Simulation summary

dilithium naphthalenedicarboxylate (P2$_1$/c, monoclinic), (111) face, outermost layer O (out of HC$_3$O), subsurface 2 H, HC$_3$ (out of HC$_3$O) and H | r2SCAN+rVV10 | occupied surface-state level above the bulk VBM 0.20 eV | isotropic part of the surface stress tensor (positive for tension) -0.1 N/m
Zr$_2$Sc$_6$N (C2/c, monoclinic), (110) face, outermost layer Sc, subsurface Sc$_2$N | r2SCAN | vacuum work function 3.01 eV
BaCaZn2Ge2 (P-3m1), (10-11) surface, ending in half a plane of Ca over Zn | r2SCAN | surface energy 0.85 J/m2
vanadium monoxide (Pmmn, orthorhombic), (121) face, outermost layer VO, subsurface VO, from the bulk band edges | r2SCAN+U | electron affinity χ 0.51 eV
SrRh2Ga2 (Fddd), dilute As solute | r2SCAN (remark: it replaces Ga) | solution enthalpy at the solid solubility limit 0.49 eV | ΔV on adding the solute 0.2 Å³ per solute atom
LaMnN2 (Pmmn), (100) surface, ending in LaMnN2 over LaMnN2 | r2SCAN | outward shift δz of outer La atoms with respect to mid-slab -0.07 angstrom | outward shift δz of outer Mn atoms with respect to mid-slab -0.21 angstrom | outward shift δz of outer N atoms with respect to mid-slab -0.22 angstrom
GeSb2Te4 (R3m), Ge on Sb's site, site 3a at 0 0 0.24 | DD-RSH-CAM | charge-state transition level (0/-) referenced to the VBM 0.00 eV | charge-state transition level (0/-) under the CBM 0.33 eV
marcasite-type FeP2 (Pnnm), (110) surface, ending in P over P and 2 Fe, from the bulk band edges | r2SCAN | valence band maximum below the vacuum level 5.61 eV